DFT results

## reaction Si3H8* + F* → SiH3SiH2SiH2* + HF* on Ru/Si-terminated CsCl-type RuSi(110) precovered with 12.3 F per nm², A = 0.97 nm²
rev-vdW-DF2 results
remark: this method missed its lab check on clean surfaces' barriers; the layer has a lower arrangement that the search missed; the barrier may be too high, as the path starts above the reactants' lowest state; the surface itself rearranges; the layer rearranges into a lower form than its reference; may include a further rebuilding of the surface; the clean surface was searched harder than the layer
transition-state destabilisation relative to the clean surface, both energies referenced to the gas (positive = less stable): 3.34 eV

## previously adsorbate-free (001) face of monoclinic-phase WO3 in which 2.8 oxygen atoms per nm² have been exchanged for sulfur, reaction O(surface) + 1/2 S2(g) → S(surface) + 1/2 O2(g), cell area 1.08 nm²
r2SCAN+rVV10 results
remark: not checked against measurements
avg. reaction energy, zero to current coverage: 1.78 eV

## beta-Ga2O3 [C2/m], S on O's site, charge +1, spin 1/2, on the O site with 3 Ga at a mean 1.91 Å, about C1 symmetry, nucleus: Ga with 3 O at 1.80 to 1.83 Å and 1 S at 2.22 Å, 2.22 Å from the atom with the most spin
HSE06 hybrid DFT results
remark: this charge is never the stable one; the isotropic part lacks core polarization
A_iso(⁶⁹Ga): -41.9 MHz
b(⁶⁹Ga) (axial hf term, A∥ = a + 2b): -1.41 MHz

## bare Mo(110), band of the C-H stretch of CH2 bonded to two Mo and O (the lower in wavenumber of 2 such; one mode per cell) at the reacting site after the step OMe* → H2C=O* + H* (earlier: OMe is adsorbed alone), 1.1 nm² cell
rev-vdW-DF2 results
remark: not checked against measurements; the product may have lower forms
infrared intensity I⊥ (per cell, field perpendicular to the surface plane): 0.1 km/mol

## Si-O bond breaking by H3PO4(aq) in SiO2 modeled as a SiF3-OSiH3 cluster, explicit solvation by 4 further H2O, 1 mol dm⁻³ etchant, by an associative mechanism
B3LYP-D4/C-PCM results
remark: this method missed its lab check
G(top) − G(bottom) at 25 °C for the two points that set the ωB97M-V barrier: 40.7 kJ/mol

## perovskite SrZrO3 supercell of 8 formula units with 2 Zr replaced by Y and 1 O removed, lowest-energy config. found, stress = 0, SG Pm, pseudocubic a ≤ b ≤ c, single domain, 0 K, const. strain
DFT (PBEsol) results
remark: not checked against measurements; the cell is polar, so this may be a frozen ferroelectric's response
a-axis relative permittivity between −1 and +1 MV/cm: 44.1
polarization change ΔP along a under an applied field of 1 MV/cm: 3.82 μC cm⁻²
stored energy density ∫E dP from 0 to 1 MV/cm along a: 1.90 J/cm³

## the reaction Ir(cod)(Cp)* → Ir(Cp)* + cod* on Ir(211), cod: 1,5-cyclooctadiene
harmonic transition-state theory on rev-vdW-DF2 results
remark: this method missed its lab check on barriers; an adsorbate's ring lies on the surface, and has nearly left its metal; the barrier may be far too high, as the path may not begin at the reactant's lowest pose; only an estimate, as no saddle converged
log₁₀ of the forward rate constant kf (s⁻¹) at 200 °C: -33.7
log₁₀ of the forward rate constant kf (s⁻¹) at 300 °C: -25.1
log₁₀ of the forward rate constant kf (s⁻¹) at 400 °C: -19.0

## an extra Ag atom in amorphous sp²-bonded BN, mean over cells' lowest sites
r2SCAN+rVV10 on r2SCAN geometries results
remark: not checked against measurements; the glass is a bond-switching model; the guest binds to a flaw of the glass in some cells; charge or spin leaves the guest in some cells; a charge between them is left out, as it didn't stay on the guest
E(−1/+1) - E_VBM: 1.69 eV